Simulation summary

| crystal | system | method | remark | shortest Si–Ga bond length, q = +1 [Å] | Si off-site displacement, q = +1 [Å] |
|---|---|---|---|---|---|
| gallium(III) phosphide (GaP) | Si_P | HSE06 | this charge state isn't settled | 2.34 | 0.05 |